Calculated properties

When NbPdS2 [Pmna] is calculated with r²SCAN+rVV10, the crystallographic density D_x is 5.77 g/cm^3, the E_hull (compound itself excluded from the hull) is 259 meV per atom, the cohesive energy (E_coh) is 5.06 eV per atom and the density of states at the Fermi level is 0.08 per eV per atom.

When SbSCl7 [P-1] is calculated with r²SCAN+D4, the crystallographic density D_x is 2.62 g/cm^3 and the E_hull (compound itself excluded from the hull) is 64 meV per atom.

We ran rev-vdW-DF2 on SBr2 [P21] and found that its crystallographic density D_x is 3.62 g/cm^3 and its E_hull (compound itself excluded from the hull) is 117 meV per atom.

When K2NaVF6 [Fm-3m] is calculated with r²SCAN+U, the crystallographic density D_x is 3.10 g/cm^3 and the E_hull (compound itself excluded from the hull) is -38 meV per atom.

We ran r²SCAN+rVV10 on ScNaS2 [R-3m] and found that its crystallographic density D_x is 2.76 g/cm^3, its E_hull (compound itself excluded from the hull) is -174 meV per atom and its cohesive energy (E_coh) is 4.91 eV per atom.

When FeNiK2Cl6 [P21/c] is calculated with r²SCAN+U+rVV10, the crystallographic density D_x is 2.98 g/cm^3 and the E_hull (compound itself excluded from the hull) is 27 meV per atom.

We ran r²SCAN+D3 on I [P-1] and found that its crystallographic density D_x is 4.82 g/cm^3, its E_hull (compound itself excluded from the hull) is 32 meV per atom and its density of states at the Fermi level is 0.38 per eV per atom. Experimentally, I (I2 molecular solid, Cmce) has a density of 4.93 g/cm³ (298 K).

When SnNi4Y [F-43m] is calculated with r2SCAN meta-GGA, the crystallographic density D_x is 8.58 g/cm^3, the E_hull (compound itself excluded from the hull) is 49 meV per atom, the cohesive energy (E_coh) is 4.66 eV per atom and the density of states at the Fermi level is 0.82 per eV per atom.